First-principles data

r2SCAN-D4//ωB97X-D3(BJ) gives F atom loss from gaseous TaF₄Cl to form TaF₃Cl (remark: not checked against measurements) a D_0 of 6.00 eV. PBE0-D3(BJ)//ωB97X-D3(BJ) gives H atom loss from gaseous RuH₂(CO) to form RuH(CO) (remark: not checked against measurements) a D_0 of 2.78 eV.